Computed values

| formula | symmetry | case | method | result |
|---|---|---|---|---|
| intermetallic PdAg2Au2 | P-1 | (01-1) surface plane | RPBE | adsorption energy of H by RPBE -0.02 eV; adsorption energy of S by RPBE -0.296 eV; adsorption energy of H less that of S by RPBE 0.27 eV |
| orthorhombic GdScO3 | - | (001) surface plane | r2SCAN meta-GGA | surface energy 1.5 J/m² |
| NaAuSn | Pnma | neutral Na vacancy | r2SCAN meta-GGA | change of the net moment by a vacancy 0.00 μB |
| LiNbO3-type ZnSnO3 | R3c | face: (0 1 2) | r²SCAN, with faces that a learned potential relaxed and DFT didn't | formation energy of a 5 nm particle, from slabs that a learned potential relaxed and DFT didn't -1.585 eV per atom |